PBEsol on HSE06 bands + spin-orbit coupling gives 3C-silicon carbide (space group F-43m) (uniaxial [111] strain of +1.5%) an isotropically averaged electron mobility μ_e at 300 K of 1930 cm²/Vs, an electron mobility along the stress direction at 300 K of 2007 cm²/Vs, an average μ_e perpendicular to the stress direction at T = 300 K of 1892 cm²/Vs, a directionally averaged hole mobility at 300 K of 234.1 cm²/Vs, a μ_h along the stress axis at 300 K of 80.01 cm²/Vs and a μ_p (⊥ stress, avg., 300 K) of 311.2 cm²/Vs. In experiments on unstrained SiC (3C, F-43m), the hole mobility is 100 cm²/(V s) (298 K). In experiments on unstrained SiC (β, F-43m), the electron mobility is 0.1 m²/(V s) (300 K, intrinsic).
PBEsol on HSE06 bands + spin-orbit coupling gives aluminum antimonide (AlSb) (uniaxial [111] strain of +1.5%) an isotropically averaged electron mobility μ_e at 300 K of 257.8 cm²/Vs, an electron mobility along the stress direction at 300 K of 347.0 cm²/Vs, an average μ_e perpendicular to the stress direction at T = 300 K of 213.2 cm²/Vs, a directionally averaged hole mobility at 300 K of 826.4 cm²/Vs, a μ_h along the stress axis at 300 K of 287.4 cm²/Vs and a μ_p (⊥ stress, avg., 300 K) of 1096 cm²/Vs. Experimentally, unstrained AlSb (F-43m) has an electron mobility of 200 cm²/(V s) (298 K). Experimentally, unstrained AlSb (cubic, F-43m) has a hole mobility of 400 cm²/(V s).